formula; case; functional; remark; result
GaP; complex formed by a sulfur atom occupying a phosphorus lattice site and a nitrogen atom occupying a phosphorus lattice site, charge 0, spin 1/2, about Cs symmetry, nucleus: P with 4 Ga at 2.35 to 2.43 Å, 2.43 Å from the atom with the most spin, mean of 2 alike; r2SCAN on HSE06 geometries; this charge is never the stable one; Voronoi spin population of the atom 0.045 electrons
4H-SiC; complex formed by a fluorine atom occupying a carbon lattice site and a carbon antisite on the silicon site, 4H polytype, charge +2, spin 1/2, on the hexagonal site of Si and the quasi-cubic site of C, about Cs symmetry, nucleus: Si with 4 C at 1.87 to 1.92 Å, 2.69 Å from the atom with the most spin, mean of 2 alike; PBEsol on HSE06 geometries; -; Voronoi spin population of the atom 0.035 electrons
bixbyite In2O3; complex formed by a zinc atom occupying an indium lattice site and a hafnium atom occupying an indium lattice site, charge +1, spin 1/2, on the In site with 6 O at a mean 2.19 Å and the In site with 6 O at a mean 2.19 Å, about C1 symmetry, nucleus: Zn with 6 O at 2.06 to 2.31 Å, part of the defect, 2.08 Å from the atom with the most spin; r2SCAN on HSE06 geometries; a lower, rearranged state exists; "quadrupole coupling constant of ⁶⁷Zn 7.41 MHz; Voronoi spin population of the atom 0.042 electrons"
chlorine substituting for oxygen in amorphous InGaZnO4 with a low density of 5.24 g/cm³; averaged across sites; HISS; "a learned potential made the glass; not checked against measurements; some of its traps are shallow in r2SCAN, and may ionise in a larger cell"; E_CBM - E(+/-) -0.29 eV